Computed values

With r²SCAN+rVV10, we obtain for ordered Ba₀.₅Sr₀.₅ZnBi₂ [I4mm] an EFG Vzz (Ba) of 0.57 ×10²¹ V/m², a (Vxx − Vyy)/Vzz at the Ba site of 0.00, a size of the Ba NMR quadrupolar coupling CQ of 3.23 MHz, a highest ν_NQR(Ba) of 1.61 MHz, an EFG Vzz (Sr) of 0.87 ×10²¹ V/m² and a (Vxx − Vyy)/Vzz at the Sr site of 0.00. Calculations on Ti₃CrB₄ [Pm] with r2SCAN meta-GGA yield an E_form of -0.80 eV per atom. Calculations on C30H28N2O4S4 [P-1] with r²SCAN+rVV10 yield an electron DOS mass mde of 2.5 m_e, a CB effective density of states at 300 K of 9.8e+19 per cm³, an E_CB2 − E_CB1 of 0.31 eV, a hole mass of 19 m_e, a valence band DOS mass of 7.8 m_e and a Nv at 300 K of 5.5e+20 per cm³. Calculations on CaMg₃₀TiO₃₂ [P4/mmm] with r²SCAN+U yield an average Bader volume per Ca atom of 9.7 Å^3, an average Bader volume per Mg atom of 4.5 Å^3, an average Bader volume per Ti atom of 9.5 Å^3 and an average Bader volume per O atom of 14.2 Å^3. With r2SCAN meta-GGA, we obtain for La₃NiAlS₇ [P6₃] an electron effective mass m* of 6.30 m_e. Calculations on Sr₂MgCrN₄ [Pmmn] with r²SCAN + SOC yield a magnitude of the valence-band spin splitting of 0.00 meV, a valence-band linear Rashba/Dresselhaus spin-splitting coefficient of 0.00 eV Å, a conduction-band spin splitting Δc of 0.00 meV and a spin-splitting coefficient α for conduction electrons of 0.00 eV Å. Calculations on NaEuTl₂ [Fm3̄m] with r2SCAN meta-GGA yield an average Bader volume per Na atom of 9.9 Å^3, an average Bader volume per Eu atom of 23.0 Å^3 and an average Bader volume per Tl atom of 40.3 Å^3. With r2SCAN meta-GGA, we obtain for Ce₂SbS₅Br [P2₁/c] a net magnetization of 0.22 μB per atom. With r²SCAN+rVV10, we obtain for BaAg2CrSe4 [I222] a nearest-neighbour bond length d(Cr–Se) of 2.33 Å, a nearest-neighbour bond length d(Ag–Se) of 2.57 Å and a nearest-neighbour bond length d(Ba–Se) of 3.37 Å. Calculations on Ba₂LaThO₆ [P2₁/c] with r2SCAN meta-GGA yield a net magnetization of 0.10 μB per atom. With r2SCAN meta-GGA, we obtain for ordered V₃W₁.₅Mo₀.₅ [P2₁/m] a nearest-neighbour bond length d(V–Mo) of 2.61 Å, a nearest-neighbour bond length d(V–W) of 2.61 Å and a minimum V–V interatomic distance of 2.63 Å. With r²SCAN+rVV10, we obtain for Pb₃SnI₂Br₆ [C2/m] an average Bader volume per Pb atom of 25.9 Å^3, an average Bader volume per Sn atom of 23.8 Å^3, an average Bader volume per I atom of 50.6 Å^3 and an average Bader volume per Br atom of 41.1 Å^3. Calculations on Mg14CoZn [Amm2] with r2SCAN meta-GGA yield a second-order elastic constant C44 of 24.0 GPa, a second-order elastic constant C55 of 21.0 GPa and a second-order elastic constant C66 of 35.0 GPa. Calculations on the 99Ru Mössbauer spectrum of Tb2RuB6 [Pbam] with r2SCAN meta-GGA yield a Ru Mössbauer shift δ (w.r.t. Ru metal) of -0.25 mm/s, a Ru Mössbauer quadrupole coupling constant e²qQ of -0.24 mm/s, an EFG Vzz (Ru) of -3.10 ×10²¹ V/m² and a (Vxx − Vyy)/Vzz at the Ru site of 0.28. Calculations on NaBeCrSe₃ [Cmcm] with r²SCAN shifted to the HSE06 gap yield a calculated absorption onset energy minus bandgap of 0.10 eV, a direct absorption edge (α = 10 μm⁻¹) of 1.83 eV, an α_dir(589 nm) of 14 per μm and an ideal solar conversion efficiency of a 0.5 micron thick PV cell without phonon-assisted absorption of 26.1 %. Calculations on SrLaPt₂Ge₄ [Amm2] with r2SCAN meta-GGA yield a ħω_p of 4.41 eV, a square root of the mean-square Fermi velocity of 6.61 ×10⁵ m/s, a figure of merit ρ0λ of 17.3 ×10⁻¹⁶ Ω m², a plasma frequency along the direction where it is lowest of 2.46 eV, a plasma frequency along the direction where it is highest of 5.33 eV and a resistivity × MFP along the best axis of 11.9 ×10⁻¹⁶ Ω m².